compound	symmetry	case	functional	remark	result
bare W(110)	-	C atom (in C6H15NSi; bonded to H, N and 2 C; one of 2 alike) of reacted SiH3(NiPr2) (split into C6H16NSi (on W) and H (on W)), coverage 0.88 per nm²	PBEsol ΔSCF on r²SCAN+rVV10 geometries	not checked against measurements; other products may be lower	core-level C 1s binding-energy shift (relative to C bonded to H, N and 2 C in gaseous SiH3(NiPr2), after adding the adsorbate-free surface's work function) -0.74 eV
elementary step MoHO2F* + * → MoO2F* + H* on Mo(110)	-	-	RPBE//rev-vdW-DF2	-	forward barrier E_a,fwd, referenced to the adsorbed reactant 0.18 eV
amorphous ternary oxide containing indium and zinc in a mole ratio of 1 to 1	-	Zn atom (bonded to 4 O; 3.48 Å from the defect) at an O vacancy holding one H (charge -1; as H on metal; the missing O was bonded to 2 In and 1 Zn; nearest metals In at 1.9 Å, Zn at 2.1 Å, In at 2.2 Å, In at 3.2 Å and Zn at 3.6 Å)	HSE06 on r²SCAN geometries	such values missed their lab check; a learned potential made the glass; the structure isn't a minimum in HSE06; it may ionize in a larger cell; metals trap two of the electrons, and in HSE06 such forms are almost never as stable as charge +1	⁶⁷Zn quadrupole coupling C_Q (eQV_zz/h) 12.1 MHz
CuAl2	I4/mcm	interstitial N (N_i)	DFT-PBEsol	not checked against measurements	defect formation energy relative to the lowest-energy N site at the Cu-rich limit where a native defect becomes spontaneous 0.00 eV; defect formation energy relative to the lowest-energy N site at the Al-rich limit where a native defect becomes spontaneous 0.00 eV; ΔE_f relative to the most stable N site (midpoint chemical potentials) 0.00 eV
gaseous Sb(SiH3)2	-	name: bis(silyl)antimony	CCSD(T)//ωB97X-D3(BJ)	not checked against measurements	first vertical ionization energy 8.20 eV; ionization energy (adiabatic) 7.96 eV; vertical electron affinity EA_v 1.93 eV; EA_ad 2.08 eV; VDE (anion) 2.24 eV
F adatom layer on CoSi2(110) terminated by both Co and Si atoms	-	surface cell area 1.21 nm²	rev-vdW-DF2	-	work function Φ at 0.8 nm⁻² 5.24 eV; mean Bader charge per adsorbate at 0.8 per nm² -0.87 e; work function Φ at 2.5 nm⁻² 5.49 eV; mean Bader charge per adsorbate at 2.5 per nm² -0.87 e
GaN	P63mc	I3 (T2) stacking fault on (0001)	LDA on r²SCAN geometries	-	electron potential energy discontinuity at the fault, positive if higher on the cation-face side -0.173 eV
Ir	-	diffusion of the Cr_Ir-V_Ir complex, path: the lowest for long-range travel	DFT (r2SCAN)	a rival form or path lies close; the same calculation in PBEsol missed its lab check	volume of migration, defined as +∂E_m/∂p 2.9 Å³; strain derivative of the migration barrier for biaxial strain in the (111) plane (tensile positive), minimum over orientations -164 meV/%; biaxial strain sensitivity of the activation energy for migration, (111) plane, tension positive, signed maximum over orientations -68 meV/%; (∂E_m/∂ε)_min over orientations, uniaxial stress along [100], tension positive -155 meV/%; highest change in migration barrier per unit tensile strain over all orientations, uniaxial stress along [100] 33 meV/%